DFT results

Within r2SCAN+rVV10, the reaction Si-O + HF → Si-F + H-O of one molecule with one Si-O bond in Na2Si2O5 in the amorphous state (at one 1.67 Å bond picked as typical, with the attacked Si bonded to 4 O, and the leaving O to 2 Si at an angle of 128° to the bond) (remark: a learned potential made the glass; other bonds change too) is found to have a zero-point energy correction to the pre-reaction complex energy (relative to the free gas and the empty glass) of 0.05 eV and a ZPE(products) − ZPE(free reactant molecule) − ZPE(empty glass) of 0.11 eV. The reaction Zr-O + NH3 → Zr-NH2 + H-O of one molecule with one Zr-O bond in ZrSiO4 in the amorphous state (at one 1.98 Å bond picked for a low transition state, with the attacked Zr bonded to 6 O, and the leaving O to 2 Zr at an angle of 103° to the bond) was studied in r2SCAN+rVV10 (remark: a learned potential made the glass; other bonds change too), where its zero-point energy correction to the pre-reaction complex energy (relative to the free gas and the empty glass) equals 0.12 eV.